DFT results

crystal & space group & functional & result \\
\hline
La$_{3}$AuO$_{6}$ & P2/m & DFT (r2SCAN) & nearest-neighbour bond length d(Au–O) 2.01 Å; nearest-neighbour bond length d(La–O) 2.33 Å \\
PdCu3Ga3 & P63/m & DFT (r2SCAN) & nearest-neighbour bond length d(Cu–Ga) 2.54 Å; nearest-neighbour bond length d(Pd–Ga) 2.70 Å \\
Ca$_{2}$PuO$_{6}$ & Pnnm & DFT (r2SCAN) & nearest-neighbour bond length d(Pu–O) 1.93 Å; nearest-neighbour bond length d(Ca–O) 2.30 Å \\
ZrTi3Zn & Cmcm & DFT (r2SCAN) & nearest-neighbour bond length d(Ti–Zn) 2.59 Å; shortest Ti–Ti distance 2.65 Å; nearest-neighbour bond length d(Zr–Zn) 2.68 Å \\
Na$_{2}$CrTi$_{2}$Te$_{6}$ & P-1 & r2SCAN+rVV10 & nearest-neighbour bond length d(Cr–Te) 2.75 Å; nearest-neighbour bond length d(Ti–Te) 2.76 Å; nearest-neighbour bond length d(Na–Te) 3.14 Å \\
MnCr$_{2}$Se$_{4}$ & Fd-3m & DFT (r2SCAN) & nearest-neighbour bond length d(Mn–Se) 2.51 Å; nearest-neighbour bond length d(Cr–Se) 2.56 Å \\
La$_{5}$SnGe$_{2}$ & I4/mcm & DFT (r2SCAN) & nearest-neighbour bond length d(La–Ge) 3.07 Å; nearest-neighbour bond length d(La–Sn) 3.53 Å \\
Rb2PdI3F & Amm2 & r2SCAN+rVV10 & nearest-neighbour bond length d(Pd–F) 2.10 Å; nearest-neighbour bond length d(Pd–I) 2.55 Å; nearest-neighbour bond length d(Rb–F) 2.91 Å \\